An Au interstitial defect (Au_i) in ordered Hf0.5Zr0.5O2 (P21, No. 4) (alloy with ordered site occupancies) was studied in r²SCAN (remark: the guest may have taken a host atom's site; this charge state isn't settled), where its dNN(Au–Zr) at q = -2 equals 2.46 Å.